compound & symmetry & functional & result \\
\hline
LiPF$_6$ & P2$_1$/c, No. 14 & r2SCAN+rVV10 & frequency of the lowest Γ-point optical mode 39 1/cm; maximum zone-center phonon frequency with LO-TO splitting 955 1/cm \\
LaIO$_4$ & Pc, No. 7 & r2SCAN+D4 & frequency of the lowest Γ-point optical mode 13 1/cm; maximum zone-center phonon frequency with LO-TO splitting 814 1/cm; lowest principal value of static ε$_r$ 16.16 \\
AlVO4 & Cmcm & r2SCAN+rVV10 & frequency of the lowest Γ-point optical mode 191 1/cm; maximum zone-center phonon frequency with LO-TO splitting 1061 1/cm; mean wavenumber of the polar vibrational modes 436 1/cm \\
CsCl-type TlI & Pm-3m & r2SCAN+rVV10 & frequency of the lowest Γ-point optical mode 35 1/cm; maximum zone-center phonon frequency with LO-TO splitting 88 1/cm; mean wavenumber of the polar vibrational modes 35 1/cm \\
KCuSe & P6$_3$/mmc, No. 194 & r2SCAN+rVV10 & frequency of the lowest Γ-point optical mode 54 1/cm; maximum zone-center phonon frequency with LO-TO splitting 218 1/cm \\
LiRaF3 & Pm-3m & r2SCAN+rVV10 & frequency of the lowest Γ-point optical mode 143 1/cm; maximum zone-center phonon frequency with LO-TO splitting 476 1/cm; mean wavenumber of the polar vibrational modes 154 1/cm \\
CdTe & P6$_4$22, No. 181 & r2SCAN+rVV10 & frequency of the lowest Γ-point optical mode 10 1/cm; maximum zone-center phonon frequency with LO-TO splitting 168 1/cm \\
Ba$_2$CaBr$_6$ & P-62m, No. 189 & r2SCAN+rVV10 & frequency of the lowest Γ-point optical mode 63 1/cm; maximum zone-center phonon frequency with LO-TO splitting 200 1/cm; mean wavenumber of the polar vibrational modes 91 1/cm \\